Computed values

* cubic Ni4MgCa in F-43m, #216: r2SCAN spin wave stiffness 579 meV Å², exchange stiffness 3.9 pJ/m
* yavapaiite-type BaHfP2O8, O self-interstitial (O_i), at the allowed chemical potentials that minimize its formation energy: r2SCAN with HSE06 band edges (remark: further charges may be stable) formation energy with Fermi level at valence band top (charge +2) 0.87 eV, formation energy with Fermi level at valence band top (charge +1) 1.03 eV
* rhombohedral EuPb3I8 in R-3m, #166: r2SCAN+U Curie temperature 3.1 K, mean field temperature 6.7 K, Curie Weiss temperature 6.7 K, magnon bandwidth 0.74 meV
* trigonal SrB12H12 in P31c, #159, at T = 600 K: r2SCAN lattice thermal conductivity (a) 0.85 W/(m K), lattice thermal conductivity (b) 0.85 W/(m K), lattice thermal conductivity (c) 1.0 W/(m K)
* triclinic C24H10F10Hg in P-1, #2: r2SCAN+rVV10 field gradient Vzz (Hg) -117 ×10²¹ V/m², field gradient's asymmetry (Hg) 0.19, quadrupole coupling size (Hg) 1098 MHz, highest NQR line (Hg) 552 MHz
* monoclinic Nb2SrO6 in P2_1/c, #14, substitutional F impurity at the O site (F_O), 4e position (0.25, 0.14, 0.37), grown under conditions most conducive to this defect: r2SCAN with HSE06 band edges (remark: further charges may be stable) formation energy with Fermi level at valence band top (charge 0) 0.43 eV
* trigonal Hf2BiBa3O9 in P-3m1, #164: r2SCAN distance to the next valence band of its spin 1.46 eV
* tetragonal Ru2ZnO6 in P4_2/mnm, #136: r2SCAN + spin-orbit coupling orbital moments (spins along c, Ru) -0.012 μB, orbital moments (spins along a, Ru) -0.009 μB
* monoclinic CuCe2S4 in P2_1/m, #11: r2SCAN mean Bader charge (Ce) 1.89 e, mean Bader charge (Cu) 0.49 e, mean Bader charge (S) -1.07 e
* tetragonal IrBaSi in P4/nmm, #129: r2SCAN+rVV10 states at the Fermi level per eV per atom of its element (Ba 5d) 0.70, states at the Fermi level per eV per atom of its element (Ir 5d) 0.20, states at the Fermi level per eV per atom of its element (Si 3p) 0.18
* orthorhombic InIrLa in Pnma, #62: r2SCAN quadrupole coupling size (Ir) 529 MHz, highest NQR line (Ir) 278 MHz
* monoclinic Ag2Ba5P in C2/c, #15: r2SCAN mean Bader charge (Ba) 1.05 e, mean Bader charge (Ag) -1.65 e, mean Bader charge (P) -1.96 e